DFT results

Q: What does RPBE//rev-vdW-DF2 give for Cu(cyclo[CCHCHCHCH]) adsorbed on Al/Cu-terminated η2-CuAl(001) (axes b < c < a) (remark: the same calculation in rev-vdW-DF2 missed its lab check)?
A: The E_form (ref. Cu(s), CH4(g), H2(g)) is 6.86 eV.

Q: What does HSE06 ΔSCF on r²SCAN geometries give for the Cu–Se complex (Cu_Ga–Se_As) in gallium(III) arsenide (charge -1, atom: Cu with 3 As at 2.35 Å and 1 Se at 2.46 Å, part of the defect) (remark: such values missed their lab check, which had only other elements; one k-point can split like atoms by about 0.3 eV)?
A: The Cu 2p XPS chemical shift vs. Cu on the Ga site (q = -2) is 0.29 eV.